According to DFT (PBEsol), Te substituting for S in CuAu-ordered CuInS2 (P-4m2) (1 in 16) has a computed gap between filled and empty levels of 0.000 eV. According to WC, the (10-10) surface of HfZr2Ru3 (P-3m1) (11.8 Å thin film) has a density of states within about 0.2 eV of the Fermi level of 0.472 states/eV per atom. At the DFT (PBEsol) level, the (10-10) surface of TiPdAl (P6_3/mmc) (11.5 Å thin film) shows a surface energy of 2.16 J/m². At the DD-RSH-CAM level, gamma′-GaSe shows a computed band gap of 2.08 eV. Experimentally, GaSe (layered) has a band gap of 2.05 eV (300 K, direct). According to r2SCAN meta-GGA, the (101) surface of YCoSb2 (P4/nmm) (7.8 Å film) has a magnetic moment of 0.29 μB per atom. According to HSE06 hybrid DFT, Bi substituting for Se (next to 3 Cd and 3 Mg) in MgCd2SSe2 (P3m1) (1 in 18) has a largest spin moment on one atom of 0.274 μB. At the DFT (PBEsol) level, the (010) surface of CeY3S6 (P2_1/m) (3.9 Å thin film) shows a surface energy of 0.57 J/m². At the r2SCAN meta-GGA level, Au substituting for Cd (site 1 of 7) in Cd7HgSe7Te (P3m1) (1 in 21) (remark: doubtful) shows a net spin moment of the cell of 0.426 μB and a largest spin moment on one atom of 0.059 μB. At the r2SCAN meta-GGA level, W substituting for Nb (next to 8 Nb) in Nb9Mo7 (Pm-3m) (1 in 18) shows a density of states within about 0.4 eV of the Fermi level of 0.687 states/eV per atom. According to r2SCAN meta-GGA, a neutral Sn vacancy (6-fold site) in Co3Sn2S2 (R-3m) (28-atom cell) has a density of states within about 0.4 eV of the Fermi level of 0.430 states/eV per atom, a spin polarisation near the Fermi level of 4.66 %, a net spin moment of the cell of 0.198 μB and a largest spin moment on one atom of 0.131 μB. According to HSE06 hybrid DFT, Co2PtNi2 (C2/m) has a magnetic moment of 1.20 μB per atom. At the HSE06 hybrid DFT level, the (010) surface of Cd3Se2Te (Cc) (3.8 Å thin film) shows an electron affinity of 3.47 eV. At the optB88-vdW level, Sr4CaS5 (I4/mmm) shows a hole mass (harmonic mean over directions) of 0.515 m_e. At the PET-OMat-S+D3(BJ) (machine-learned potential) level, ordered BaPdSe0.5S1.5 (Pm) shows a transverse speed of sound in a polycrystal of 1.958 km/s and an elastic Debye temperature of 220.3 K. According to r2SCAN meta-GGA, the (001) surface of PtCu (I4_1/amd) (9.5 Å thin film) has a density of states within about 0.2 eV of the Fermi level of 1.151 states/eV per atom. At the DFT (PBEsol) level, a neutral Cl_N center in Li6NCl3 (P-3m1) (40-atom supercell, elemental reference states) shows a formation energy of 1.66 eV. At the DFT-LDA level, a Pt_Ir center in Ca2IrInN (P4/mmm) (sublattice concentration 1/6) shows a density of states within about 0.4 eV of the Fermi level of 0.471 states/eV per atom. According to PET-OMat-S (machine-learned potential), a Zn_Al center (site 2 of 3) in FeAl6 (Cmcm) (sublattice concentration 1/24) has a substitution energy of 0.04 eV. According to HSE06 hybrid DFT, a Sn_S center in Ga2S2Te (I4_1md) (sublattice concentration 1/16) has a computed widest gap near the Fermi level of 1.803 eV and a computed gap between filled and empty levels of 1.803 eV. At the DFT (PBEsol) level, CuAg3Pb2Te6 (P1) shows a density of states within about 0.4 eV of the Fermi level of 0.498 states/eV per atom and an energy of mixing from Cu2PbTe3 and Ag2PbTe3 in the Imm2 structure of -0.031 meV/atom. According to DFT-LDA, a freestanding sheet of VCl3 (C2/m) (1-layer slab) has a magnetic moment of 0.50 μB per atom. At the r2SCAN meta-GGA level, Cu substituting for Mg (10-fold site) in Mg5YPt (Cmcm) (1 in 30) shows a lattice constant a of 4.272 Å, a lattice constant b of 10.05 Å, a lattice constant c of 14.15 Å, a mean distance from the doped site to its 10 nearest neighbours of 3.029 Å and a change in volume per atom of -1.487 %. According to v2-sregTM, Pt2CuZn (R-3m) has a density of states within about 0.2 eV of the Fermi level of 0.475 states/eV per atom and a mean Fermi velocity of 7.054 10⁵ m/s. According to DFT (PBEsol), a (110) slab of Zr5In3 (approximately 8 Å in thickness, {101}-oriented in the parent tetragonal frame, tin in place of the outermost indium) has a mean distance to the nearest neighbour of 3.011 Å, a height between the outermost atoms of 5.327 Å and a distance from a replaced site to the nearest atom of the rest of the film of 3.050 Å.